{"formula": "Mg3Be4As4Se", "sg": "#166", "xc": "r²SCAN+rVV10", "modulus of rigidity (G) [GPa]": 52, "elastic modulus (E) [GPa]": 129}
{"formula": "Y2CoRu3", "sg": "#166", "xc": "r2SCAN", "modulus of rigidity (G) [GPa]": 37, "elastic modulus (E) [GPa]": 102}
{"formula": "NiCO3", "sg": "R-3c", "xc": "r²SCAN+U", "modulus of rigidity (G) [GPa]": 77, "elastic modulus (E) [GPa]": 197}
{"formula": "ScPS4", "sg": "#14", "xc": "r²SCAN+rVV10", "modulus of rigidity (G) [GPa]": 9, "elastic modulus (E) [GPa]": 23}
{"formula": "Li7CdMn6Se7Br7", "sg": "#143", "xc": "r²SCAN+U+rVV10", "modulus of rigidity (G) [GPa]": 10, "elastic modulus (E) [GPa]": 27}
{"formula": "Li3Y3SnF16", "sg": "P-4", "xc": "r2SCAN", "modulus of rigidity (G) [GPa]": 29, "elastic modulus (E) [GPa]": 78}
{"formula": "CuMgNi2O4", "sg": "#139", "xc": "r²SCAN+U", "modulus of rigidity (G) [GPa]": 95, "elastic modulus (E) [GPa]": 244}
{"formula": "Ba10(PO4)6S", "sg": "P-3", "xc": "r2SCAN", "modulus of rigidity (G) [GPa]": 30, "elastic modulus (E) [GPa]": 78}